Calculated properties

Compound  Case  Functional  Remark  E_seg at the most stable site (reference: most stable site in bulk Ru, negative = bound) [eV]
Ag guest atoms at the symmetric (11-21)[1-100] tilt boundary of hcp Ru  with 1.19 solute atoms per square nanometre  r2SCAN  this method missed its lab check  -0.49